1144-type RbSrFe4As4: calculated and measured properties

Band gap
- calculated, r²SCAN: 0.00 eV
- experiment: 0 eV (1144, a metal, no gap)